First-principles data

Compound & Symmetry & System & Method & Remark & Result \\
\hline
Ta₃C₂ & R-3m, no. 166 & Sc(Ta) (6-fold site), sublattice concentration 1/21 & r²SCAN-L & - & mean density of states in a window of roughly ±0.4 eV centred on EF 0.302 states/eV per atom \\
Pb₂CGe & R3m, no. 160 & - & DFT-r2SCAN & - & mean density of states in a window of roughly ±0.4 eV centred on EF 0.244 states/eV per atom \\
rutile VO2 & P42/mnm & Sn substituting for V, 1 in 8 & MS-B86bl & - & mean density of states in a window of roughly ±0.4 eV centred on EF 0.342 states/eV per atom; spin polarization P close to the Fermi level 99.72 %; net spin magnetisation per cell 7 μ_B; maximum site-projected spin moment 1.392 μ_B \\
WMo2Al & Fm-3m & - & DFT (LDA) & - & mean density of states in a window of roughly ±0.4 eV centred on EF 0.863 states/eV per atom \\
PdTiMg & P4/nmm, no. 129 & - & r²SCAN+rVV10 & doubtful & mean density of states in a window of roughly ±0.4 eV centred on EF 0.486 states/eV per atom \\
CrMoNbTa & F-43m, no. 216 & W(Mo), sublattice concentration 1/8 & DFT-r2SCAN & - & mean density of states in a window of roughly ±0.4 eV centred on EF 0.932 states/eV per atom \\
MoW₂Nb & Immm, no. 71 & - & HISS & - & mean density of states in a window of roughly ±0.4 eV centred on EF 0.337 states/eV per atom \\
Li3Tl & Fm-3m & Cd substituting for Tl, 1 in 8 & r²SCAN+SOC & - & mean density of states in a window of roughly ±0.4 eV centred on EF 0.369 states/eV per atom \\
Ba4Ir2O9 & P-3m1 & Cl substituting for O (5-fold site), 1 in 18 & DFT-PBEsol & - & mean density of states in a window of roughly ±0.4 eV centred on EF 0.481 states/eV per atom; spin polarization P close to the Fermi level -14.40 %; net spin magnetisation per cell 6.345 μ_B; maximum site-projected spin moment 0.789 μ_B \\
VFe2Pt9 & P4/mmm & - & DFT-PBEsol & - & mean density of states in a window of roughly ±0.4 eV centred on EF 1.101 states/eV per atom; spin polarization P close to the Fermi level -20.43 %; maximum site-projected spin moment 3.350 μ_B \\
Zr5Si4 & P63/mcm & neutral Si vacancy (8-fold site), 36-atom cell & HISS & - & mean density of states in a window of roughly ±0.4 eV centred on EF 0.388 states/eV per atom \\
Ni3ZnSi2 & P6/mmm & Al substituting for Ni, 1 in 18 & DFT-HSE06 & - & mean density of states in a window of roughly ±0.4 eV centred on EF 0.260 states/eV per atom \\